DFT (r2SCAN) gives an O atom (bonded to 1 In, 2 Ga and 1 Zn; 3.48 Å from the defect) at interstitial H (charge +1; as a hydroxyl; nearest metals Ga at 2.4 Å, Zn at 2.5 Å, In at 2.9 Å, Zn at 2.9 Å and Zn at 3.0 Å) in low-density amorphous InGaZnO4 (5.24 g/cm³) (remark: such values missed their lab check; a learned potential made the glass; includes a lasting rearrangement of the glass) a quadrupole coupling C_Q of ¹⁷O of 2.68 MHz and a field-gradient asymmetry η of 0.40. LAK on r2SCAN geometries gives an O atom (bonded to 1 In and 2 Ga; 2.98 Å from the defect) at an O vacancy holding one H (charge -1; as H on metal; the missing O was bonded to 1 Ga and 3 Zn; nearest metals Ga at 1.6 Å, Zn at 1.6 Å, Ga at 2.0 Å, Ga at 3.2 Å and Ga at 3.3 Å) in a-In–Ga–Zn–O with cation ratio In:Ga:Zn = 1:3:2 (remark: such values missed their lab check; a learned potential made the glass; it may ionize in a larger cell; metals trap two of the electrons, and in HSE06 such forms are almost never as stable as charge +1) a quadrupole coupling C_Q of ¹⁷O of 4.75 MHz. LAK on r2SCAN geometries gives an O atom (bonded to 1 In and 2 Ga at 1.80 to 2.25 Å) in a-In–Ga–Zn–O with cation ratio In:Ga:Zn = 2:2:1 (defect-free, quenched sample 3) (remark: such values missed their lab check; a learned potential made the glass) a quadrupole coupling C_Q of ¹⁷O of 4.04 MHz. DFT (r2SCAN) predicts that an O atom (bonded to 2 In and 1 Zn; 3.45 Å from the defect) at an O vacancy (charge +2; the missing O was bonded to 2 In and 1 Ga; nearest metals In at 2.2 Å, Ga at 2.5 Å, In at 2.5 Å, Zn at 3.4 Å and In at 3.9 Å) in amorphous In-Ga-Zn oxide (In:Ga:Zn = 1:1:2) (remark: such values missed their lab check; a learned potential made the glass; includes a lasting rearrangement of the glass) has a quadrupole coupling C_Q of ¹⁷O of 5.09 MHz and a field-gradient asymmetry η of 0.15. LAK on r2SCAN geometries gives an O atom (bonded to 3 In and 1 Zn; 3.98 Å from the defect) at an O vacancy (charge +2; the missing O was bonded to 3 In and 1 Ga; nearest metals In at 2.2 Å, In at 2.3 Å, In at 2.4 Å, Ga at 2.4 Å and In at 3.1 Å) in a-In–Ga–Zn–O with cation ratio In:Ga:Zn = 4:1:1 (remark: such values missed their lab check; a learned potential made the glass) a quadrupole coupling C_Q of ¹⁷O of 1.26 MHz. HSE06 on r2SCAN geometries gives an O atom (bonded to 2 In and 1 Ga; 3.18 Å from the defect) at an O vacancy (charge +2; the missing O was bonded to 2 In and 1 Ga; nearest metals In at 2.3 Å, In at 2.4 Å, Ga at 2.6 Å, Zn at 3.4 Å and Ga at 3.5 Å) in amorphous In-Ga-Zn oxide (In:Ga:Zn = 3:1:2) (remark: such values missed their lab check; a learned potential made the glass) a quadrupole coupling C_Q of ¹⁷O of 5.34 MHz.